PBEsol on HSE06 geometries predicts that a vacancy of O next to interstitial H in ZrSiO4 (I41/amd) (charge -2, spin 1/2, about C1 symmetry, nucleus: Zr with 1 H at 1.87 Å and 6 O at 2.23 to 2.66 Å, with the most spin) (remark: not checked against measurements) has a CQ(⁹¹Zr) of -19.5 MHz.
r2SCAN on HSE06 geometries predicts that N on O's site next to N on O's site in monoclinic ZrO2 (P21/c) (charge +1, spin 1/2, on the O site with 3 Zr at a mean 2.09 Å and the O site with 3 Zr at a mean 2.09 Å, about C1 symmetry, nucleus: Zr with 5 O at 2.10 to 2.19 Å and 2 N at 2.11 to 2.21 Å, 2.11 Å from the atom with the most spin) has a CQ(⁹¹Zr) of -45.5 MHz and an atomic spin population (Voronoi partitioning) of -0.003 electrons.
DD-PBE0 on HSE06 geometries gives a gallium–titanium defect pair (Ga(Hf)–Ti(Hf)) in ordered Hf₀.₅Zr₀.₅O₂ (Pc, no. 7) (polar orthorhombic phase, Hf and Zr in alternate (001) planes, charge 0, spin 1/2, about C1 symmetry, nucleus: Zr with 7 O at 2.03 to 2.25 Å, 2.18 Å from the atom with the most spin) (remark: not checked against measurements; a lower, rearranged state exists) a CQ(⁹¹Zr) of -24.5 MHz.
r2SCAN on HSE06 geometries gives a zinc–zirconium defect pair (Zn(Al)–Zr(Al)) in corundum (alumina) (charge -1, spin 1/2, about C1 symmetry, nucleus: Zr with 6 O at 1.96 to 2.23 Å, part of the defect and with the most spin) (remark: not checked against measurements) a CQ(⁹¹Zr) of -39.3 MHz.
DD-PBE0 on HSE06 geometries gives Ge on Al's site next to Zr on Al's site in wurtzite AlN (P63mc) (charge -1, spin 1/2, about Cs symmetry, nucleus: Zr with 4 N at 2.01 to 2.28 Å and 1 Ge at 2.60 Å, part of the defect and with the most spin) (remark: not checked against measurements) a CQ(⁹¹Zr) of 38.2 MHz.
PBEsol on HSE06 geometries predicts that Y on Hf's site next to Zr on Hf's site in monoclinic HfO2 (P21/c) (charge +1, spin 1, about C1 symmetry, nucleus: Zr with 7 O at 2.00 to 2.27 Å, part of the defect, 3.65 Å from the atom with the most spin) (remark: the sign means little, as η is near 1) has a CQ(⁹¹Zr) of -27.0 MHz.
r2SCAN on HSE06 geometries gives a zirconium–hydrogen defect pair (Zr(Y)–Hᵢ) in cubic yttrium oxide (Ia3̄, no. 206) (charge -1, spin 1/2, on the Y site with 6 O at a mean 2.28 Å, about C1 symmetry, nucleus: Zr with 6 O at 2.15 to 2.26 Å, part of the defect and with the most spin) (remark: not checked against measurements) a CQ(⁹¹Zr) of -34.4 MHz.
PBEsol on HSE06 geometries gives C on O's site next to Zr on Si's site in alpha-quartz SiO2 (P3221) (charge +1, spin 1/2, about C1 symmetry, nucleus: Zr with 5 O at 1.89 to 2.58 Å and 1 C at 2.13 Å, part of the defect, 2.13 Å from the atom with the most spin) (remark: a lower, rearranged state exists) a CQ(⁹¹Zr) of 23.9 MHz and an atomic spin population (Voronoi partitioning) of 0.089 electrons.